First-principles data

gold bismuth chromium oxide (AuBiCr2O6) (R3, rhombohedral) by PBE+U => heat of formation -1.5 eV atom⁻¹
SrCaPBr (P4/mmm, tetragonal) by DFT (PBEsol) => heat of formation -1.5 eV atom⁻¹
titanium tantalum carbide (TiTaC2) (P4/mmm, tetragonal) by DFT (PBEsol) => heat of formation -0.9 eV atom⁻¹
tin zinc oxide (Sn3Zn2O5) (R-3m, rhombohedral) by r2SCAN+rVV10 => heat of formation -1.0 eV atom⁻¹
Mg3Cd3S4Se2 (Cm, monoclinic) by DFT (PBEsol) => heat of formation -0.9 eV atom⁻¹
zirconium bismuth antimonide (Zr6BiSb) (P-6m2, hexagonal) by DFT (PBE) => heat of formation -0.3 eV atom⁻¹
bismuth niobium telluride (BiNbTe4) (P21/m, monoclinic) by DFT (PBEsol) => heat of formation -0.2 eV atom⁻¹
lead scandium oxide (PbScO3) (Pm-3m, cubic) by DFT (PBE) => heat of formation -2.0 eV atom⁻¹
magnesium zinc selenide (Mg5ZnSe6) (C2/m, monoclinic) by MACE-MPA-0 (machine-learned potential) => heat of formation -1.1 eV atom⁻¹
indium gallium selenide (InGaSe2) (P3m1, trigonal) by DFT (LDA) (remark: doubtful: it includes the strain energy of another functional's geometry) => heat of formation -0.5 eV atom⁻¹
CsLaP2O7 (P4/mmm, tetragonal) by r2SCAN+rVV10 (remark: doubtful: it includes the strain energy of another functional's geometry) => heat of formation -2.4 eV atom⁻¹
molybdenum nitride (Mo8N5) (Cmmm, orthorhombic) by DFT (r2SCAN) (remark: doubtful: it includes the strain energy of another functional's geometry) => heat of formation -0.4 eV atom⁻¹
hafnium zirconate (HfZrO4) (I41md, tetragonal) by DFT (PBEsol) => heat of formation -3.5 eV atom⁻¹
tin lead silicide (SnPbSi6) (P-42m, tetragonal) by MACE-MPA-0 (machine-learned potential) => heat of formation 0.2 eV atom⁻¹
niobium titanium oxide (Nb2TiO6) (P-3m1, trigonal) by DFT (PBEsol) => heat of formation -2.6 eV atom⁻¹
calcium gold indium oxide (Ca2AuInO4) (P4/mmm, tetragonal) by DFT (LDA) (remark: doubtful: it includes the strain energy of another functional's geometry) => heat of formation -1.8 eV atom⁻¹
AuPdSn2 intermetallic (P-3m1, trigonal) by DFT (PBEsol) => heat of formation -0.4 eV atom⁻¹
platinum lead silicide (Pt6PbSi2) (P-62m, hexagonal) by DFT (PBE) (remark: doubtful: it includes the strain energy of another functional's geometry) => heat of formation -0.3 eV atom⁻¹
NbVSi2 (Pmmm) by DFT (PBEsol) => heat of formation -0.4 eV atom⁻¹
Ta3WMo3 intermetallic (R3m, rhombohedral) by PET-OMat-S (machine-learned potential) => heat of formation -0.1 eV atom⁻¹
MgZnGe2O6 (R3) by DFT (LDA) => heat of formation -2.3 eV atom⁻¹
magnesium zinc oxide (MgZnO2) (C2/c, monoclinic) by SevenNet-l3i5+D3(BJ) (machine-learned potential) => heat of formation -2.1 eV atom⁻¹
Y2SbTe2S (P-3m1) by SCAN (remark: doubtful: it includes the strain energy of another functional's geometry) => heat of formation -1.2 eV atom⁻¹
Ca2CoReO6 (P21/c) by PBE+U => heat of formation -2.5 eV atom⁻¹
lutetium gold aluminum selenide (Lu2AuAlSe5) (P3m1, trigonal) by DFT (LDA) (remark: doubtful: it includes the strain energy of another functional's geometry) => heat of formation -1.0 eV atom⁻¹
Ni12HgAl3 (P4/mmm) by DFT (PBE) => heat of formation -0.3 eV atom⁻¹
calcium cobalt arsenide (CaCo2As2) (I4/mmm, tetragonal) by SCAN (remark: doubtful: it includes the strain energy of another functional's geometry) => heat of formation -0.6 eV atom⁻¹
copper bismuth telluride (CuBiTe2) (Pnma, orthorhombic) by r2SCAN+D3(BJ) (remark: doubtful: it includes the strain energy of another functional's geometry) => heat of formation -0.1 eV atom⁻¹; vs observed: CuBiTe2 (phase not stated): formation enthalpy = -61.3 kJ/mol (298 K, EMF)
Ga2AlPAs2 (I-4m2) by DFT (r2SCAN) => heat of formation -0.5 eV atom⁻¹
CdGeH3F3 (Pmmm, orthorhombic) by SevenNet-l3i5 (machine-learned potential) => heat of formation -0.9 eV atom⁻¹
niobium molybdenum nitride (NbMoN2) (P-3m1, trigonal) by PET-MAD-S 1.6 (machine-learned potential) => heat of formation -0.8 eV atom⁻¹
PbSi2N4 (Imma, orthorhombic) by DFT (LDA) (remark: doubtful: it includes the strain energy of another functional's geometry) => heat of formation -0.3 eV atom⁻¹